DFT results

Q: What does HISS give for PtNiCr2N [P4/mmm, no. 123] (remark: doubtful: the cell and its end members may not have kept one structure)?
A: The alloy formation enthalpy from the Pm-3m parent compounds Ni3PtN and Cr3PtN is -823.0 meV per atom.